DFT results

crystal, space group, method, computed smallest direct gap [eV]
actinium lutetium selenide (AcLuSe3), Cmcm, HSE06, 1.913